{"formula": "NiPdScMg", "sg": "F-43m", "case": "neutral Sc_{Mg} center, 32-atom supercell", "xc": "DFT (r2SCAN)", "density of states within about 0.4 eV of the Fermi level [states/eV per atom]": 0.596}
{"formula": "Ti2CuAl3", "sg": "P63/mmc", "case": "neutral Al vacancy, 36-atom cell", "xc": "DFT (PBEsol)", "density of states within about 0.4 eV of the Fermi level [states/eV per atom]": 0.857, "spin polarisation near the Fermi level [%]": -7.72, "net spin moment of the cell [μB]": 6.46, "largest spin moment on one atom [μB]": 0.488}
{"formula": "Pt3Ti2S5Se5", "sg": "P3m1", "case": "neutral V_{S} center (site 2 of 5), 45-atom supercell", "xc": "GFN1-xTB (tight binding)", "density of states within about 0.4 eV of the Fermi level [states/eV per atom]": 0.865}
{"formula": "NbSi4C5", "sg": "I-4m2", "case": "B_{C} center (site 2 of 3), sublattice concentration 1/25", "xc": "GFN1-xTB (tight binding)", "density of states within about 0.4 eV of the Fermi level [states/eV per atom]": 0.381}
{"formula": "Ta2LaBa3O9", "sg": "P-3m1", "case": "Ti_{Ta} center, sublattice concentration 1/6", "xc": "DFT (r2SCAN)", "density of states within about 0.4 eV of the Fermi level [states/eV per atom]": 0.214}
{"formula": "Zn2NbTi9", "sg": "P4/mmm", "xc": "DFT (LDA)", "density of states within about 0.4 eV of the Fermi level [states/eV per atom]": 1.352}
{"formula": "Sc3RuCoGa4", "sg": "P3", "case": "neutral Sc vacancy, 27-atom cell", "xc": "r2SCAN+rVV10", "density of states within about 0.4 eV of the Fermi level [states/eV per atom]": 0.566}
{"formula": "Zr2O", "sg": "P312", "case": "neutral V_{Zr} center (site 1 of 2), 36-atom supercell", "xc": "vdW-DF3-opt1", "density of states within about 0.4 eV of the Fermi level [states/eV per atom]": 0.513}